Computed values

1. InH₂(CO)⁻ formation by electron attachment to gas-phase InH₃(CO) with loss of a neutral hydrogen atom: PBE0-D3(BJ)//ωB97X-D3(BJ) (remark: not checked against measurements) thermochemical onset at 0 K 1.48 eV
2. solid Ga(BH4)(Me)2, molecules packed in space group P212121, Z(primitive) = 4: rev-vdW-DF2 (remark: this method missed its lab check on differences between like compounds; this functional's sublimation energies depend on the pseudopotentials) static energy of sublimation ΔE_sub, phonons and molecular vibrations excluded 64.0 kJ mol⁻¹, enthalpy of sublimation at 298 K 57.7 kJ mol⁻¹, energy required to separate the crystal into isolated molecules frozen at their crystal geometry 73.3 kJ mol⁻¹, molecular relaxation energy (gas-phase minimum minus isolated molecule at its crystal geometry) -9.2 kJ mol⁻¹
3. 4H-silicon carbide, defect pair of B substituting for C and B substituting for C, 4H polytype, charge -1, spin 1/2, on the quasi-cubic site of C and the quasi-cubic site of C, about Cs symmetry, nucleus: Si with 4 C at 1.88 to 1.89 Å, 4.78 Å from the atom with the most spin, mean of 2 alike: HSE06 (remark: the isotropic part lacks core polarization) ²⁹Si principal hyperfine coupling constant (smallest in magnitude) -3.68 MHz, median-magnitude eigenvalue of A(²⁹Si) -4.03 MHz, ²⁹Si principal hyperfine coupling constant of largest magnitude -8.58 MHz
4. amorphous SiO2 with 4.1 OH per nm², reaction O-H* + GeCl4 → O-GeCl3* + HCl, 1.45 nm² cell, gas at 10 Pa: transition-state theory on r2SCAN+rVV10 (remark: this method missed its lab check on sticking probabilities; a higher saddle may lie on the way; one patch of a glass that a learned potential made; the adsorbed and transition states count from slightly different forms of the surface; the slab has a lower form) log10 of the net rate per site in s⁻¹ at 150 °C, ignoring competing reactions -4.7, log10 of the net rate per site in s⁻¹ at 250 °C, ignoring competing reactions -3.9, log10 of the net rate per site in s⁻¹ at 350 °C, ignoring competing reactions -3.3, log10 of the net rate per site in s⁻¹ at 450 °C, ignoring competing reactions -2.9
5. gaseous Me2O, name: dimethyl ether: binary-encounter-Bethe (BEB) theory on Hartree-Fock orbitals with an ωB97M-V threshold (remark: not checked against measurements) position of the maximum in the electron ionisation cross-section 83 eV
6. gas-phase ion-pair formation e⁻ + SiCl3(Me-amd) → SiCl2(Me-amd)⁺ + Cl⁻ + e⁻, Me-amd: N,N'-dimethylacetamidinato: r2SCAN-D4//ωB97X-D3(BJ) (remark: not checked against measurements) thermochemical onset at 0 K 5.90 eV
7. In2O3 (Ia-3) with Ta on 3.12% of the In sites (9.5×10²⁰ cm⁻³), periodic array of neutral dopants, site beside 6 O, at the undoped r2SCAN lattice, site symmetry 2, no spin-orbit coupling: TASK on r2SCAN geometries (remark: not checked against measurements; another form is close in energy, and other methods may prefer it) ΔE_V on doping (host-core aligned) -0.082 eV, fraction of spectral weight preserved at the valence band edge 89 %, Ta-projected weight of the valence-band edge 0.0 %, change in CBM energy due to doping, with the host atom cores as reference -0.086 eV, unfolded spectral weight of the conduction band minimum 99 %, Ta character at the bottom of the conduction band 0.8 %
8. carbon [Fd3̄m, #227], pure shear stress on the (110) plane in the [001] direction: HSE06 on r2SCAN geometries (remark: on a coarse k-mesh that may miss the band edges) band gap at the r2SCAN maximum stress 1.52 eV